| Crystal | Space group | Case | Functional | Remark | Result |
|---|---|---|---|---|---|
| YSc2O4 | Cmcm | O-site P (next to 2 Sc and 2 Y), 1 in 24 | HSE12 | - | mean density of states in a window of roughly ±0.4 eV centred on EF 0.100 states/eV per atom |
| CsPbInCl6 | P312 | Sn substituting for In, 16.7% Sn | r2SCAN | - | total spin moment per cell 1 μB; largest atomic spin magnetic moment 0.308 μB |
| B2 TiRu | Pm-3m | (110) surface, 12.9 Å film | r2SCAN | - | workfunction 4.52 eV |
| CrNi4 | I4/m | (001) surface, 6.9 Å film | PBEsol | - | workfunction 4.88 eV |
| GaGeSb | R-3m | neutral H interstitial, 24-atom cell, from the pure elements | r2SCAN+SOC | doubtful: it includes the strain energy of another functional's geometry | formation energy 1.21 eV |
| Rh3S8 | R-3 | neutral S interstitial, 33-atom cell | BEEF-vdW | - | mean density of states in a window of roughly ±0.4 eV centred on EF 0.374 states/eV per atom |
| AcCuF6 (11-20) surface | R-3m | 10.7 Å film | HSE06 | - | largest atomic spin magnetic moment 1.221 μB |
| MgCd2S3 | Cmc21 | (010) surface, 3.5 Å film | WC | doubtful: it includes the strain energy of another functional's geometry | E_surf 0.43 J/m² |
| ZrPd3Hg4 | I4/mmm | - | r2SCAN | - | heat of formation -0.07 eV atom⁻¹ |
| Zr8Au (1 0 0) surface | I4/mmm | 9.5 Å film | HISS | - | mean density of states in a window of roughly ±0.2 eV centred on EF 0.815 states/eV per atom |
| ordered In0.25Ga0.75Sb0.25As0.75 | Pmm2 | - | PBEsol | doubtful: two programs disagree under PBEsol | atomic volume 25.5 Å³/atom |
| YFe2BSi | I4mm | neutral Fe vacancy, 25-atom cell | r2SCAN | - | mean density of states in a window of roughly ±0.4 eV centred on EF 0.544 states/eV per atom; degree of spin polarisation around EF -10.62 %; total spin moment per cell 16.7 μB; largest atomic spin magnetic moment 2.247 μB |
| ordered In0.75Ga0.25Se0.5S0.5 | P3m1 | neutral In vacancy (site 5 of 6), 48-atom cell, from the pure elements | r2SCAN+D3(BJ) | - | formation energy 3.73 eV |
| RuCo2PtAl4 (11-20) surface | R-3m | 4.1 Å film | HSE06 | - | magnetic moment per atom 0.43 μB/atom |
| CsNaPbF6 | P312 | - | GW (G₀W₀@r2SCAN) | - | calculated widest band gap in the vicinity of the Fermi level 7.867 eV; calculated energy gap between occupied and unoccupied states 7.867 eV |
| BaMoW2Se3 | P21/m | - | PET-MAD-S 1.6 (machine-learned potential) | - | GH 29.20 GPa; Hill-averaged Young's modulus 74.02 GPa; max. Γ phonon freq. (computed cell) 253.6 1/cm; BaMo3Se3–BaW3Se3 mixing energy (P63/m endmembers as reference) -1.274 meV/atom; ν (Hill average) 0.267; longitudinal wave speed cL in a polycrystal 3.248 km s⁻¹ |